Calculated properties

CaRh2P2 (space group I4/mmm)
functional: r²SCAN
crystal elongation from the Wulff construction: 1
flatness of the equilibrium crystal shape: 1.36
Wulff-shape surface energy Σγ_hkl A_hkl/ΣA_hkl: 0.90 J/m²
formation energy of a 5 nm nanoparticle: -0.950 eV/atom
Wulff shape sphericity Ψ: 0.92

C2H6N4S2 (space group C2/c), (111) surface
functional: r2SCAN+rVV10
remark: may be polar
surface energy σ: 0.5 J/m²

PbCd11(CN2)12 (space group C2/m), (33-1) surface
functional: r²SCAN
ionization potential (IP): 5.0 eV

BaCu2O2 (space group I41/amd)
functional: HSE06
calculated direct band gap: 2.59 eV
calculated SOC-corrected band gap: 2.56 eV

CaPd4Ge2 (space group P42/mnm), (211) surface
functional: r²SCAN
work function: 4.2 eV

ordered Mg0.5Hg0.25Zn0.25S (space group I-4)
functional: r²SCAN
formation energy: -1.1 eV/atom

Sr2LuRuO6 (space group P21/c)
functional: r²SCAN
mass density: 6.81 g/cm3
decomposition energy (negative if stable): -43 meV/atom
atomization energy per atom: 5.87 eV/atom

CsCu3O2 (space group P-3m1)
functional: r²SCAN
shear modulus: 10 GPa
E: 26 GPa

In31VN32 (space group Pm-3m)
functional: r²SCAN
shear modulus: 109 GPa
E: 275 GPa

PdSO3 (space group P21/m)
functional: r2SCAN+rVV10
magnetic moment: 0.0 μB/atom

Sr6YGa(BO3)6 (space group R-3)
functional: HSE06
calculated direct band gap: 6.53 eV
calculated SOC-corrected band gap: 6.46 eV
mass density: 4.37 g/cm3
decomposition energy (negative if stable): -1 meV/atom

ZrTa2N (space group P4/nmm), (001) surface
functional: r²SCAN
remark: on (001), next to N and Zr
Ea(H2(g) dissociative adsorption, r2SCAN): 0.44 eV
Ea(H2* dissociation, r2SCAN): 0.65 eV
transition-state (TS) energy for H2 splitting at the r2SCAN level: 0.44 eV
r2SCAN dissociative adsorption energy of H2 (adjacent fragments): 0.27 eV

Cr3B2 (space group P4/mbm)
functional: PBEsol
formation energy: -0.5 eV/atom

YZr2Sn (space group Cmcm), (010) slab
functional: r2SCAN+rVV10
work function: 3.0 eV

CuGeSbTe (space group R3m)
functional: r2SCAN+rVV10
atomic volume: 27 Å^3/atom

Cu2BeSnSe4 (space group I-4)
functional: HSE06
calculated direct band gap: 1.20 eV
calculated SOC-corrected band gap: 1.12 eV